{"formula": "CdMnTe₂", "sg": "Cm", "case": "uniaxial strain ε = +1.5% along [010]", "xc": "PW91", "maximum atom-resolved spin moment [μ_B]": 4.090}
{"formula": "Mn₂SbP₄", "sg": "Pnma", "xc": "GGA-PBE", "V/N [A^3/atom]": 15.0}